{"formula": "SiO2 on a Si(110) substrate", "case": "Si dangling bond (backed by three Si, a centre of the Pb family) near the interface, 0.8 Å into the Si from interface 2, Fermi level at the VBM of Si, against H2 molecules", "xc": "r²SCAN", "remark": "one site in one model; not checked against measurements", "formation energy of the charge state +1 defect from the hydrogen-passivated site [eV]": 1.10, "formation energy of the charge state 0 defect from the hydrogen-passivated site [eV]": 1.04, "formation energy of the charge state -1 defect from the hydrogen-passivated site [eV]": 1.93}
{"formula": "germanium dangling bond with two Si back-bonds and one Ge back-bond near the SiO2/Si0.75Ge0.25(001) interface, Si0.75Ge0.25 relaxed", "case": "0.9 Å into the Si0.75Ge0.25 from interface 1, Fermi level at the VBM of Si0.75Ge0.25, against H2 molecules", "xc": "HISS", "remark": "one site in one model; not checked against measurements", "formation energy of the charge state +1 defect from the hydrogen-passivated site [eV]": 1.24, "formation energy of the charge state 0 defect from the hydrogen-passivated site [eV]": 1.07, "formation energy of the charge state -1 defect from the hydrogen-passivated site [eV]": 1.86}